Calculated properties

Q: What does DFT-HSE06 give for the divacancy (V_Ge–V_Ge) in alpha-germanium (at the measured lattice, charge -3, spin 1/2, about C1 symmetry, nucleus: Ge with 3 Ge at 2.49 to 2.52 Å, with the most spin) (remark: probably depends on the cell's size; sensitive to the k-mesh; rough, as it's sensitive to the k-mesh; the isotropic part lacks core polarization)?
A: The isotropic ⁷³Ge hyperfine constant is -223 MHz and the ⁷³Ge anisotropic hf coupling A_aniso (A∥ = A_iso + 2A_aniso) is -7.80 MHz.

Task: estimate the r²SCAN on HSE06 geometries result for a Si-site vacancy (V_Si) in zinc blende SiGe (an ordered alloy, charge +1, spin 1/2, about C3v symmetry, nucleus: Ge with 3 Si at 2.41 Å, with the most spin) (remark: sensitive to the k-mesh; rough, as it's sensitive to the k-mesh; the isotropic part lacks core polarization).
Answer: isotropic ⁷³Ge hyperfine constant -170 MHz and ⁷³Ge anisotropic hf coupling A_aniso (A∥ = A_iso + 2A_aniso) -19.2 MHz